First-principles data

Task: estimate the r²SCAN+rVV10 result for the reaction Al-N + HCl → Al-Cl + H-N of one molecule with one Al-N bond in amorphous-phase AlN (at one 1.89 Å bond picked as typical, with the attacked Al bonded to 4 N, and the leaving N to 4 Al at angles of 100°, 121° and 122° to the bond, in the product) (remark: a learned potential made the glass; other bonds change too; the molecule falls apart with no barrier; the attacked bond doesn't fully break).
Answer: distance of the departing nitrogen atom from the attacked aluminum atom 2.03 Å, distance between the attacked Al and the Cl of the molecule 2.47 Å, separation between the incoming molecule's Cl and the transferred H 2.17 Å and distance of the transferred hydrogen atom from the leaving nitrogen atom 1.03 Å